Compound; Symmetry; Case; Theory; Remark; Result
cubic AlN (aluminium nitride); No. 216; tensile axis ∥ [100], all other σ_ij = 0; r2SCAN meta-GGA; past the first instability in r2SCAN; "transverse strain ε_⊥ orthogonal to [010] and the load under an applied tensile strain of 37.5% -4.1 %; transverse strain ε_⊥ orthogonal to [010] and the load under an applied tensile strain of 40% -3.9 %; transverse strain ε_⊥ orthogonal to [010] and the load under an applied tensile strain of 42.5% -3.8 %; transverse strain ε_⊥ orthogonal to [010] and the load under an applied tensile strain of 45% -3.6 %; transverse strain ε_⊥ orthogonal to [010] and the load under an applied tensile strain of 47.5% -3.4 %; transverse strain ε_⊥ orthogonal to [010] and the load under an applied tensile strain of 50% -3.3 %"
amorphous indium gallium zinc oxide with an atomic ratio of In:Ga:Zn = 3:1:2; -; "O atom (bonded to 3 In and 1 Zn; 3.89 Å from the defect) at interstitial H (charge -1; as H on metal; nearest metals Zn at 1.7 Å, In at 1.8 Å, In at 2.8 Å, In at 2.8 Å and Ga at 3.4 Å)"; LAK on r2SCAN geometries; "such values missed their lab check; a learned potential made the glass; usually not the lowest form at this charge"; ¹⁷O quadrupolar coupling constant C_Q -2.06 MHz
layered hexagonal phase of ZnO containing lithium at 16.7% and gallium at 16.7% of the cation sites, constrained to stay flat; -; fully relaxed, single Zn32Li8Ga8O48 SQS; HSE06 on r2SCAN+rVV10 geometries; not checked against measurements; energy difference from the wurtzite phase, E − E_wurtzite 92.3 meV per formula unit
amorphous In-Ga-Zn oxide (In:Ga:Zn = 1:2:1); -; "H atom (neighbours Ga at 1.60 Å (which has 3 O); nearest O at 2.73 and 2.82 Å) at an O vacancy holding one H (charge +1; as H on metal; the missing O was bonded to 1 In, 1 Ga and 1 Zn; nearest metals Ga at 1.8 Å, Zn at 2.3 Å, In at 2.6 Å, Ga at 3.2 Å and Zn at 3.3 Å)"; LAK on r2SCAN geometries; "such values missed their lab check, which had only other elements; a learned potential made the glass"; "²H C_Q 0.068 MHz; η_Q 0.02"
wurtzite gallium mononitride; -; (V_Ga–Sn_Ga) defect complex, charge-state-specific ground-state geometry; r2SCAN meta-GGA; not checked against measurements; "Ω_rel for q = -2 with E_F at the valence-band maximum 8.4 Å3; relaxation volume in charge state -2 with the Fermi level at the conduction band minimum -3.0 Å3; dΔE_f/dε for (001) in-plane biaxial strain (positive in tension), q = -2, ε_F = 0 at the VBM -160 meV/%; lowest slope of formation energy vs. tensile strain among defect orientations, uniaxial stress along [100], charge -2, Fermi level at the valence band maximum -55 meV/%; maximum strain derivative of the defect formation energy over orientations, uniaxial tension along [100], charge state -2, Fermi level at the VBM -52 meV/%"
hexagonal NbSi2 (niobium disilicide); No. 180; Mo_i defect; PBEsol on r2SCAN geometries; not checked against measurements; Mo defect formation energy (reference: elemental bulk Mo) 4.74 eV
cubic MgZn3Se4; No. 215; Sc_Zn defect, ordered alloy; DD-RSH-CAM; "less sure for a partly filled d or f shell; this method missed its lab check"; "donor level (+/0) above E_v 3.07 eV; donor level (+/0) below E_c 0.30 eV"
m-hafnium(IV) oxide; -; (Sn_Hf–S_O) defect complex, charge +1, spin 1/2, on the O site with 3 Hf at a mean 2.08 Å, about C1 symmetry, nucleus: Hf with 6 O at 2.03 to 2.23 Å and 1 S at 2.82 Å, 2.82 Å from the atom with the most spin; HSE06 hybrid DFT; this charge is never the stable one; "integrated spin magnetization in the atom's Voronoi volume 0.033 electrons; integrated p spin density inside the atomic PAW sphere 0.002 electrons; integrated d spin density inside the atomic PAW sphere 0.014 electrons"
zinc-blende GaP; F-43m; Sn on P's site, charge +1, spin 1, about C3v symmetry, nucleus: Ga with 3 P at 2.35 Å and 1 Sn at 2.53 Å, 2.53 Å from the atom with the most spin; DD-PBE0 on HSE06 geometries; the ground state is unsure; integrated spin magnetization in the atom's Voronoi volume 0.001 electrons
a-InGaZnO4 (6.9 OH/nm²); -; "N atom (bonded to 2 C and Ta; accepting an H bond from O; one of 2 alike) of intact adsorbed Ta(NMe2)5, at a coverage of 0.86/nm²"; r2SCAN ΔSCF on r2SCAN+rVV10 geometries; "not checked against measurements; one small patch, and a learned potential made the glass; the surface is metastable, as it has a lower form; at best metastable, as a reacted form is lower"; "N 1s core-level shift vs. N bonded to 2 C and Ta in gas-phase Ta(NMe2)5, averaged over 5 such atoms -0.04 eV; initial-state term of the N 1s BE shift, ref. N bonded to 2 C and Ta in gaseous Ta(NMe2)5 (average of 5 such atoms) 0.91 eV; final-state (screening) part of the N 1s shift relative to N bonded to 2 C and Ta in gaseous Ta(NMe2)5, a mean over 5 such atoms -0.95 eV"
antipolar orthorhombic (Pbca) Hf0.75Zr0.25O2 with Al on 6.25% of the cation sites and compensating vacancies on 1.56% of the O sites; -; stress-free, one quasi-random Hf23Zr7Al2O63 cell; r2SCAN+rVV10; not checked against measurements; calculated bandgap (counting any defect levels) 4.21 eV
TiF4 adsorbed on Al-terminated Al3Ti(110) precovered with 15.0 F per nm²; -; slab cell with a surface area of 1.4 nm²; RPBE//rev-vdW-DF2; "the same calculation in rev-vdW-DF2 missed its lab check on clean surfaces; the surface itself rearranges; an adsorbed state may be short-lived; the layer has a lower arrangement that the search missed; may include a further rebuilding of the surface; it binds differently on the clean surface"; change in adsorption energy relative to the clean surface (positive = weaker binding) 1.42 eV
*MoO2Br2 → *MoOBr2 + *O on Mo(321) predosed with aluminum to 5.4 atoms nm⁻²; -; slab cell with a surface area of 1.11 nm²; harmonic transition-state theory on RPBE//rev-vdW-DF2; "it may split as it lands; may be too fast, as any rise to the separated fragments isn't counted"; "decadic logarithm of the forward rate coefficient in s⁻¹ at 200 °C 10.0; decadic logarithm of the forward rate coefficient in s⁻¹ at 300 °C 10.6; decadic logarithm of the forward rate coefficient in s⁻¹ at 400 °C 11.0"
GaMe3 adsorbed on bare GaSb(110); -; coverage 0.63 per nm², reacted: split into GaC2H6 (on Sb) and CH3 (on Ga), 1 Ga-C bond opened; r2SCAN+rVV10; "this method missed its lab check; other products may be lower"; E_ads for reactive adsorption from the gas phase (negative if exothermic) -1.23 eV
amorphous indium gallium zinc oxide with an atomic ratio of In:Ga:Zn = 4:1:1; -; "O atom (bonded to 2 In, 1 Ga and 1 Zn; 2.96 Å from the defect) at an O vacancy with one H 3.6 Å away (charge -1; as H on metal; the missing O was bonded to 2 In, 1 Ga and 1 Zn; the metals nearest to the vacant site are Zn at 1.8 Å, In at 1.8 Å, Zn at 2.5 Å, In at 2.7 Å and In at 3.5 Å)"; HSE06 on r2SCAN geometries; "such values missed their lab check; a learned potential made the glass; it may ionize in a larger cell; metals trap two of the electrons, and in HSE06 such forms are almost never as stable as charge +1"; ¹⁷O quadrupolar coupling constant C_Q 2.68 MHz
reaction Ni(CH2CHCH2)2* → Ni(CH2CHCH2)* + CH2CHCH2* on Al/Ni-terminated NiAl(110) precovered with 10.7 H per nm²; -; slab cell with a surface area of 0.94 nm²; RPBE//rev-vdW-DF2; "the layer rearranges into a higher form than its reference, and a lower one may exist; the top lies below the separated reactants or products"; "E_TS relative to the gas-phase reactant 0.73 eV; transition-state destabilization relative to the clean surface, both energies referenced to the gas (positive = less stable) 0.24 eV"
amorphous indium gallium zinc oxide with an atomic ratio of In:Ga:Zn = 2:3:1; -; "In atom (bonded to 5 O; 3.46 Å from the defect) at an O vacancy holding one H (charge +1; as H on metal; the missing O was bonded to 1 In, 2 Ga and 1 Zn; nearest metals Ga at 1.8 Å, Zn at 2.2 Å, In at 2.4 Å, Ga at 3.1 Å and Zn at 3.5 Å)"; HSE06 on r2SCAN geometries; "such values missed their lab check, which had only other elements; a learned potential made the glass; includes a lasting rearrangement of the glass; the sign means little, as η is near 1"; C_Q(¹¹⁵In) -129 MHz
hydroxylated α-Al2O3(1-102) surface with 4.1 terminal and 4.1 bridging OH groups per nm²; -; Hf atom (bonded to 4 Cl, and to 3 O of the surface) of intact adsorbed HfCl4, at a coverage of 0.82/nm²; r2SCAN ΔSCF on r2SCAN+rVV10 geometries; "its lab check passed, but had no case like this; its calibration, in a metal, may not carry over; a bond of the surface opens; less sure for a transition metal in a compound"; Hf 4f7/2 BE (vs. E_vac of the adsorbate-free surface, one-point calibration to experiment) 22.07 eV
dimerized Si(100) (2×1) with a monolayer of F, one on each dimer atom; -; Ti atom (bonded to 4 N, and to F of the surface) of intact adsorbed Ti(NMe2)4, at a coverage of 0.85/nm²; r2SCAN ΔSCF on r2SCAN+rVV10 geometries; "not checked against measurements; partly dissociated, with a bond stretched by over 18%; at best metastable, as a reacted form is lower; less sure for a transition metal in a compound"; "core-level Ti 2p3/2 binding-energy shift (relative to Ti bonded to 4 N in gaseous Ti(NMe2)4) 1.35 eV; initial-state part of the Ti 2p3/2 shift (relative to Ti bonded to 4 N in gaseous Ti(NMe2)4) 2.45 eV; final-state (screening) part of the Ti 2p3/2 shift (relative to Ti bonded to 4 N in gaseous Ti(NMe2)4) -1.10 eV"
amorphous indium-gallium oxide (1:5 In:Ga); -; "Ga atom (bonded to 5 O; 3.74 Å from the defect) at interstitial H (charge -1; as a hydroxyl; nearest metals Ga at 2.6 Å, In at 2.7 Å, Ga at 2.8 Å, Ga at 2.9 Å and Ga at 3.2 Å)"; r2SCAN meta-GGA; "such values missed their lab check; a learned potential made the glass; metals trap two of the electrons, and in HSE06 such forms are almost never as stable as charge +1; includes a lasting rearrangement of the glass"; "C_Q (e²qQ/h) of ⁷¹Ga 15.7 MHz; η_Q 0.27"
SiH4 adsorbed on the mixed nickel/silicon-terminated (111) face of NiSi already covered with 2.6 PF3 species per square nanometer; -; slab cell with a surface area of 1.16 nm²; optB88-vdW//rev-vdW-DF2; the same calculation in rev-vdW-DF2 missed its lab check on clean surfaces; "binding energy to the surface (negative if bound) -0.38 eV; change in adsorption energy relative to the clean surface (positive = weaker binding) -0.07 eV"
reaction chd* → cyclo[CH2CHCHCHCHCH]* + H* on Ir(111) precovered with 1.9 (EtCp) per nm²; -; 1.61 nm² cell, chd: 1,3-cyclohexadiene; harmonic transition-state theory on r2SCAN+rVV10//rev-vdW-DF2; "the same calculation in rev-vdW-DF2 missed its lab check on clean surfaces' barriers; any barrier to entering the layer is left out; may be too fast, as any rise to the separated fragments isn't counted"; base-10 logarithm of the reaction probability per incident gas molecule at 300 °C, if not blocked by the layer 0.0
gas-phase ion-pair formation e⁻ + Pd(NH2)(acac) → Pd(acac)⁺ + NH2⁻ + e⁻; -; acac: acetylacetonato; B2GP-PLYP-D3(BJ)//ωB97X-D3(BJ); not checked against measurements; 0 K thermochemical threshold energy 9.08 eV
oxygen vacancy near the interface of silicon (001) with HfSiO4; -; 2.7 Å into the amorphous HfSiO4 from interface 1, the upper (001) face of Si against HfSiO4, at a site bonded to 2 Hf + 1 Si, Fermi level at the VBM of Si, against O2 molecules; HSE06 hybrid DFT; "one site in one model; includes a wider rearrangement of the stack; not checked against measurements"; E_f (q = +1) 5.95 eV
[Cu(C5H7O2)(H2O)](aq) + C5H7O2⁻(aq) ⇌ [Cu(C5H7O2)2]⁻(aq) + H2O; -; ligand, in any protonation state: acetylacetonate; r2SCAN-D4/SMD//B3LYP-D4 with 12 explicit outer waters; "the same calculation in ωB97M-V/SMD missed its lab check; the method's mean absolute error on like measurements is 2.9 log units"; log stability constant (log₁₀ K) at 25 °C 5.1
fluorinated monoclinic HfO2(-111), with 18.3 F per nm²; -; "reaction Hf(CF3COO)3* + F* → Hf vacancy + HfF(CF3COO)3(g) at a top Hf atom (originally bonded to 6 F; already out on the surface, 6.3 Å from its lattice site), in a rebuilt form of the surface, 1.31 nm² cell"; rev-vdW-DF2//r2SCAN+rVV10; "not checked against measurements; includes a rearrangement of the surface; the surface has many rebuilt forms, and lower ones may exist; the surface is metastable, as it has a lower form"; E_des of the etch product 3.21 eV
reaction SiH3CH3* → SiH2CH3* + H* on Si-terminated NiSi2(111) precovered with 5.2 CH2CHCH2 per nm²; -; slab cell with a surface area of 1.15 nm²; rev-vdW-DF2; "this method missed its lab check on clean surfaces' barriers; the layer has a lower arrangement that the search missed; the surface itself rearranges; the search may have missed a lower arrangement of the layer"; "E_TS relative to the gas-phase reactant 1.09 eV; transition-state destabilization relative to the clean surface, both energies referenced to the gas (positive = less stable) 0.63 eV"
cubic InP (indium monophosphide); No. 216; substitutional S on the P site at the P-core 90° Shockley partial, Burgers vector 1/6⟨112⟩, line along ⟨110⟩, glide plane (111), core structure: glide set, with the double-period reconstruction, one defect per 16.7 Å of line; r2SCAN meta-GGA; -; "nearest-neighbour distance of S in the bulk, charge state +1 2.65 Å; Löwdin partial charge of S in the bulk for the +1 charge state -0.28 e"
amorphous indium gallium zinc oxide with an atomic ratio of In:Ga:Zn = 3:2:1; -; "O atom (bonded to 1 In and 3 Ga; 3.63 Å from the defect) at an O vacancy holding two H (charge 0; as two H on metals; the missing O was bonded to 2 In and 2 Ga; nearest metals Ga at 1.6 Å, Ga at 1.9 Å, In at 2.9 Å, In at 3.4 Å and In at 3.5 Å)"; r2SCAN meta-GGA; "not checked against measurements; a learned potential made the glass; includes a lasting rearrangement of the glass; with the core hole its sign may differ"; "O 1s binding energy shift without final-state effects, relative to the O average in the defect-free film 0.72 eV; initial-state contribution to the O 1s binding energy shift, referenced to the same atom with no defect present 0.20 eV"
WSSe (S-W-Se upward) sliding atop WSSe (Se-W-S upward) from AbA BcB to AbA CaC stacking; -; biaxial strain of -2%, stacking sequence read from the bottom up, capital letters denote anions; HSE06-D3(BJ) on r2SCAN+rVV10 geometries; not checked against measurements; "shift in the vacuum electrostatic potential step, Δ(V_above − V_below) 104.4 mV; switchable 2D polarisation (half the magnitude of the change in vertical dipole per unit area) 0.462 pC/m"
adsorbate-free Si0.25Ge0.75(001)-2×1; -; band of the bend of SiH bonded to two Ge and Si (2 modes per cell) at the reacting site after the step GeH4(g) → GeH3* + H* (at the two atoms of one dimer (bare Si and bare Si)), 2.5 nm² per periodic cell; rev-vdW-DF2; "not checked against measurements; the product may have lower forms"; per-cell infrared absorption intensity for light polarized normal to the surface 0.3 km/mol
a bilayer of SnSSe (S-Sn-Se from the bottom) on PtSe2 sliding from AbC AcB to AbC BaC stacking; -; sites lettered from the bottom, anions in capitals, strained to a common lattice; r2SCAN+rVV10; not checked against measurements; "binding energy between the layers in the AbC BaC stacking 17.34 meV Å⁻²; interlayer sliding barrier, starting from the AbC BaC stacking 23.29 meV per unit cell; energy barrier per unit area for interlayer sliding away from AbC BaC stacking 1.954 meV Å⁻²; interlayer sliding barrier, starting from the AbC AcB stacking 12.45 meV per unit cell; max. interlayer shear stress τ_max leaving AbC BaC stacking order 406 MPa"